Calculated properties

Br substituting for S in gudmundite (FeSbS) was studied in r2SCAN with HSE06 band edges, where its transition level above valence band (+1/0) equals 0.70 eV, its transition level below conduction band (+1/0) equals 0.62 eV, its transition level above valence band (0/-1) equals 1.26 eV and its transition level below conduction band (0/-1) equals 0.05 eV.

The (210) surface of PdAsSe in P213 (ending in As over As and 2 Pd) was studied in r2SCAN, where its tensile surface stress averaged over directions equals 1.4 N/m.

A chemically disordered alloy of Ca0.75Y1.25Ru2O7 in #227 was studied in r2SCAN, where its formation energy equals -2.30 eV/atom.

barium iron oxide (BaFe2O4) in #36 was studied in r2SCAN+U, where its nearest neighbours (Fe–O) equals 1.85 Å and its nearest neighbours (Ba–O) equals 2.69 Å.